SnGe₃S₈ (P1) by PET-MAD-S 1.6 (machine-learned potential) -> ΔHf -0.33 eV per atom
TiCu2Al (P2/m) by EAM (force field) (remark: without LO-TO splitting) -> highest optical phonon frequency at Γ 340 cm-1
Sn₂Al₃RuZr₃ (P-62m) by OFR2 -> density of states N(E) averaged over approximately EF ± 0.2 eV 0.598 states/eV per atom
Au₂AgTeSe₃I (Cm) by AK13 (remark: doubtful) -> electron band mass 0.45 m_e